Simulation summary

r2SCAN+D3(BJ) predicts that Cl_S (next to 1 Mo and 2 Ta) in TaMo₂ReS₈ [#25] (sublattice concentration 1/16) has a substitution energy of -0.4 eV.

DFT (PBE) gives a (100)-cut slab of Zr₂Zn (around 8 angstroms thick, outermost zinc swapped out for copper) a work function Φ of 3.6 eV.

HSE06 hybrid DFT predicts that a vanadium-for-Cr substitution in a sheet of GeCrTe₃ (16.7% V doping) has a calculated ε(lowest unoccupied) − ε(highest occupied) of 1.070 eV, a total spin magnetic moment of the cell of 17 μB and a largest local magnetic moment (spin contribution) of 3.430 μB.

DFT (PBEsol) gives KAg₂SbTe₄(100) [#121] (14.6 Å thick film) an ionization potential of 4.1 eV.

DFT-LDA predicts that In_Sn in SnSi₅Ge₆ [#156] (sublattice concentration 1/4) (remark: doubtful: it includes the strain energy of another functional's geometry) has a substitution energy of 0.0 eV.

DFT (PBEsol) gives Ge substituting for Sb in zinc-blende GaSb [F-43m] (12.5% Ge) a unit-cell parameter a of 6.050 Å, a mean dopant–neighbour distance over the 4 closest atoms of 2.462 Å and a relative change in volume per atom of -2.972 %.

PBE0 predicts that a neutral As-on-Sb antisite (site 1 of 4) in Ga2AlAsSb2 [Cm] (36-atom cell) has a calculated largest energy gap near the Fermi level of 1.534 eV and a calculated ε(lowest unoccupied) − ε(highest occupied) of 1.534 eV.

r2SCAN+D3(BJ)-ATM predicts that P_Hg⁰ in HgP₄ [#14] (phosphorus-rich, 40 atoms/cell) (remark: doubtful: it includes the strain energy of another functional's geometry) has a formation energy of 1.9 eV.

DFT (PBE) gives LiCrSSe(11-20) [#160] (7.2 Å thick film) a largest local magnetic moment (spin contribution) of 2.800 μB.

mBJ predicts that N substituting for O (next to 1 W) in tetragonal WO3 [P4/ncc] (4.17% N) (remark: doubtful: the cells may differ in a second way, such as a distortion that only some of them made, so their differences needn't come from the stated change) has a largest local magnetic moment (spin contribution) of 0.833 μB.

PBE+D3(BJ) gives Se [#152] a calculated band gap of 0.4 eV. In experiments on it, the band gap is 1.8 eV (298 K).

DFT (PBEsol) predicts that Oᵢ⁰ in MoN [#194] (biaxial ε_∥ = -0.8% on (0001), 32 atoms/cell) has an electronic DOS in a window of about ±0.4 eV centered on the Fermi energy of 0.396 states/eV per atom.

PET-OMat-S (machine-learned potential) gives Zn₅S₂Se₂Te [#119] a Hill-averaged shear modulus G_H of 27.71 GPa, an E_Hill of 71.53 GPa, an elastic constant C11 of 102.4 GPa, an elastic constant C12 of 24.62 GPa, an elastic constant C13 of 45.02 GPa and an elastic constant C33 of 78.42 GPa.

SCAN predicts that LiNCO [#8] has an effective mass of electrons of 0.67 m_e.

CHGNet 0.3.0 (machine-learned potential) predicts that MnGaGe [#129] (remark: doubtful: it relaxed to a cell whose proportions differ from the given one's by over 8%) has a volume per atom of 16 Å^3/atom.

r2SCAN meta-GGA gives the (100) surface of Fe2Ni [C2/m] (18.4 Å film) a net magnetic moment μ of 2.1 μB per atom.

DFT (PBE) gives V_Si⁰ in fluorite-type CoSi₂ [#225] (silicon-rich, 24 atoms/cell) a formation energy of 2.4 eV.

DFT (PBE) predicts that B1 MgSe has a calculated band gap of 1.8 eV. When MgSe (zinc blende, F-43m) is measured, the band gap is 4.05 eV (300 K).

r2SCAN meta-GGA gives Ga substituting for Si (site 1 of 2) in LuSi2NbO8 [I-4m2] (1 in 6) a largest local magnetic moment (spin contribution) of 0.153 μB.

DFT (PBE) gives CoNiAl₂(110) [#123] (8.2 Å thick film) an average distance from each atom to its closest neighbor of 2.439 Å, a geometric slab thickness excluding atomic radii of 6.295 Å and a closest atom–atom distance of 2.391 Å.

r2SCAN meta-GGA predicts that TiP-type HfP(11-20) (7.3 Å thick film) has a surface energy per unit area of 1.8 J m⁻².

DFT (PBE) predicts that TaNbN2 [Amm2] has a volume per atom of 11 Å^3/atom.

DFT (PBEsol) predicts that TiTaC₂(10-10) [#166] (5.4 Å thick film) has a work function Φ of 4.3 eV.

MACE-MPA-0 (machine-learned potential) gives NiFe(110) [#99] (7.1 Å thick film) a surface energy per unit area of 2.5 J m⁻².